Q: What does DFT (r2SCAN) give for the neutral point defect In(Ga) (site 3 of 3) in ordered In0.4Ga0.6N in Cm (30-atom cell, from the pure elements)?
A: The formation energy is 0.99 eV.

Task: estimate the hybrid DFT (HSE06) result for the neutral point defect Va(Bi) in Ti4C3Bi in R-3m (32-atom cell, from the pure elements) (remark: doubtful: it includes the strain energy of another functional's geometry).
Answer: formation energy 0.03 eV

Q: What does r2SCAN+rVV10 give for the neutral point defect Va(Al) in BaAlBO3F2 in P63/m (48-atom cell, from the pure elements)?
A: The formation energy is 12.97 eV.

Q: What does DFT (r2SCAN) give for the neutral point defect Ba(Ti) in Ba2ZrTiO6 in Fm-3m (40-atom cell, from the pure elements)?
A: The formation energy is 10.56 eV.

Task: estimate the hybrid DFT (HSE06) result for the neutral point defect Va(O) (next to 2 Al, 1 V and 1 Zn) in ZnVAlO4 in Imma (28-atom cell, from the pure elements) (remark: doubtful: it includes the strain energy of another functional's geometry).
Answer: formation energy 5.75 eV

Task: estimate the DFT (r2SCAN) result for the neutral point defect Ga(In) (next to 4 Sb) in In4GaAs2Sb3 in I-4m2 (30-atom cell, from the pure elements).
Answer: formation energy -0.01 eV

Task: estimate the DFT (LDA) result for the neutral point defect Va(N) (next to 1 Ge and 3 Zr) in Zr3Ge2SiN8 in Imm2 (28-atom cell, from the pure elements) (remark: doubtful: it includes the strain energy of another functional's geometry).
Answer: formation energy 3.16 eV

Task: estimate the r2SCAN+SOC result for the neutral point defect Va(Se) (site 2 of 3) in Sn2Se3 in Cc (30-atom cell, Se-rich) (remark: doubtful: it includes the strain energy of another functional's geometry).
Answer: formation energy 0.93 eV

Q: What does hybrid DFT (HSE06) give for a neutral Bi vacancy in a sheet of Bi2Sb2S3Te3 (20-atom cell, from the pure elements) (remark: doubtful: it includes the strain energy of another functional's geometry)?
A: The formation energy is 2.17 eV.

Task: estimate the PET-OMat-S+D3(BJ) (machine-learned potential) result for a neutral H interstitial in SnPtS4 in P-3m1 (36-atom cell, from the pure elements).
Answer: formation energy 0.44 eV

Q: What does r2SCAN+SOC give for a neutral N vacancy (next to 3 Al, 2 Sc and 1 Y) in YSc3Al2N6 in C2/m (36-atom cell, from the pure elements) (remark: doubtful: it includes the strain energy of another functional's geometry)?
A: The formation energy is 3.76 eV.

Q: What does DFT-PBEsol give for the neutral point defect Va(O) (next to 1 Ge and 2 Hf) in Hf2SnGeO8 in C2/m (36-atom cell, from the pure elements)?
A: The formation energy is 5.21 eV.

Q: What does MACE-MPA-0 (machine-learned potential) give for the neutral point defect Va(Cl) (site 1 of 2) in Rb2PdCl3I in Amm2 (28-atom cell, from the pure elements)?
A: The formation energy is 2.33 eV.

Task: estimate the WC result for the neutral point defect Va(K) (12-fold site) in KIO3 in R3 (40-atom cell, from the pure elements) (remark: doubtful: it includes the strain energy of another functional's geometry).
Answer: formation energy 5.07 eV

Q: What does r2SCAN+D3(BJ)-ATM+SOC give for the neutral point defect H(i) in Ga6NP2As3 in C2 (36-atom cell, from the pure elements) (remark: doubtful: it includes the strain energy of another functional's geometry)?
A: The formation energy is 0.77 eV.

Q: What does TM give for the neutral point defect Va(Zr) (site 1 of 3) in Zr2S3 in C2/m (30-atom cell, S-rich) (remark: doubtful: it includes the strain energy of another functional's geometry)?
A: The formation energy is -1.18 eV.

Task: estimate the MACE-MPA-0+D3(BJ) (machine-learned potential) result for a neutral In vacancy (site 3 of 3) in In3Ga2N5 in Cm (30-atom cell, from the pure elements).
Answer: formation energy 5.57 eV

Task: estimate the DFT (r2SCAN) result for the neutral point defect Mg(i) in SrMgZn in P31m (27-atom cell, from the pure elements).
Answer: formation energy 1.43 eV

Q: What does DFT (r2SCAN) give for the neutral point defect Va(O) (site 1 of 3) in double perovskite Ca2AlNbO6 (40-atom cell, from the pure elements)?
A: The formation energy is 6.93 eV.

Q: What does DFT (r2SCAN) give for a neutral Mo-on-V antisite in VMo3Ga2C2 in P3m1 (32-atom cell, from the pure elements)?
A: The formation energy is 0.94 eV.

Task: estimate the r2SCAN+rVV10+SOC result for the neutral point defect Cu(i) in ordered PbS0.25Se0.75 in Pmm2 (32-atom cell, from the pure elements) (remark: doubtful: it includes the strain energy of another functional's geometry).
Answer: formation energy 1.00 eV

Q: What does DFT-PBEsol give for a neutral Zr-on-Mg antisite in MgZrGa2 in P4/mmm (32-atom cell, from the pure elements)?
A: The formation energy is 0.16 eV.

Task: estimate the r2SCAN+SOC result for the neutral point defect Va(Si) (5-fold site) in YIrPtSi2 in P4/nmm (40-atom cell, from the pure elements) (remark: doubtful: it includes the strain energy of another functional's geometry).
Answer: formation energy 4.01 eV

Task: estimate the r2SCAN+D3(BJ)-ATM result for the neutral point defect Va(Hf) (next to 6 N) in Hf8C3N3S2 in P-3m1 (48-atom cell, from the pure elements).
Answer: formation energy 1.93 eV